Computed values

Task: estimate the LAK on r2SCAN geometries result for an O atom (bonded to 1 In, 1 Ga and 1 Zn; 1.47 Å from the defect) at interstitial H (charge -1; as a hydroxyl; nearest metals In at 2.3 Å, Ga at 2.5 Å, In at 2.5 Å, Ga at 2.8 Å and Zn at 3.0 Å) in a-InGaZnO<sub>4</sub> (cooling rate 3 K/ps) (remark: such values missed their lab check; a learned potential made the glass; metals trap two of the electrons, and in HSE06 such forms are almost never as stable as charge +1).
Answer: oxygen-17 quadrupolar coupling C_Q 2.63 MHz